Simulation summary

We ran SCAN+rVV10 on monoclinic GaAlSb2 (P2/m, monoclinic) (remark: doubtful: it includes the strain energy of another functional's geometry) and found that its ΔHf is -0.03 eV atom⁻¹. When chalcopyrite zinc silicon nitride is calculated with SCAN (remark: doubtful: it includes the strain energy of another functional's geometry), the ΔHf is -0.99 eV atom⁻¹. When triclinic SrAgI3Br3 (P1, triclinic) is calculated with SOGGA, the ΔHf is -0.95 eV atom⁻¹. We ran DFT (LDA) on HfTaNb2N4 (P4mm) (remark: doubtful: it includes the strain energy of another functional's geometry) and found that its ΔHf is -1.81 eV atom⁻¹. When Mg2SiGeN4 (Pc) is calculated with optB88-vdW (remark: doubtful: it includes the strain energy of another functional's geometry), the ΔHf is -1.05 eV atom⁻¹. We ran SOGGA on monoclinic TaSn3S5TeSe2 (Pm, monoclinic) (remark: doubtful: it includes the strain energy of another functional's geometry) and found that its ΔHf is -0.47 eV atom⁻¹. When monoclinic Au3Sn6BiSb2 (C2/m, monoclinic) is calculated with PET-OMat-S (machine-learned potential), the ΔHf is -0.09 eV atom⁻¹. We ran DFT-PBEsol on hexagonal Ti2ZrMoN4 (P-6m2, hexagonal) and found that its ΔHf is -1.32 eV atom⁻¹. When tetragonal Cs5AgBr4 (I4/mmm, tetragonal) is calculated with r²SCAN-L, the ΔHf is -1.61 eV atom⁻¹. When rhombohedral CaPtCu2 (R3m, rhombohedral) is calculated with r²SCAN+rVV10, the ΔHf is -0.35 eV atom⁻¹. We ran DFT-r2SCAN on orthorhombic GaAl4PAs4 (Imm2, orthorhombic) and found that its ΔHf is -0.61 eV atom⁻¹. We ran PET-MAD-S 1.6 (machine-learned potential) on ScInAl2N4 (P-4m2) and found that its ΔHf is -1.24 eV atom⁻¹. When hexagonal TaMoC2 (P-6, hexagonal) is calculated with SOGGA, the ΔHf is 0.00 eV atom⁻¹. When tetragonal HfTi4VN6 (P4/mmm, tetragonal) is calculated with optB88-vdW (remark: doubtful: it includes the strain energy of another functional's geometry), the ΔHf is -1.90 eV atom⁻¹. When hexagonal Nb3CoAl3Ge2 (P-62m, hexagonal) is calculated with MACE-MPA-0 (machine-learned potential), the ΔHf is -0.41 eV atom⁻¹. When monoclinic La3YSc2Se3S3 (Cm, monoclinic) is calculated with PET-OMAD-S (machine-learned potential), the ΔHf is -1.93 eV atom⁻¹.